AM05 gives half-Heusler NaMgP (F-43m) a formation energy per atom of -0.46 eV per atom.
DFT (LDA) predicts that HgLiPtTa (F$\bar{4}$3m, no. 216) has a formation energy per atom of -0.30 eV per atom.